Compound & Space group & System & Method & Remark & Result \\
\hline
ZrTaC2 & P3m1 & neutral Zr-on-Ta antisite (site 1 of 3), 36-atom cell, from the pure elements & DFT-LDA & doubtful: it includes the strain energy of another functional's geometry & energy of formation -0.8 eV \\
FeNb2O6 & C2/m & (010) surface, 7.5 Å film & r²SCAN+rVV10 & - & electron affinity 3.2 eV \\
Gd3CuO6 & P-1 & (110) facet, 11.8 Å thick film & DFT (PBEsol) & doubtful: the cells may differ in a second way, such as a distortion that only some of them made, so their differences needn't come from the stated change & γ_surf 1.0 J/m² \\
Co2Hf3Si4 & C2/m & (110) facet, 14.2 Å thick film & HSE03 & doubtful: it includes the strain energy of another functional's geometry & γ_surf 2.1 J/m² \\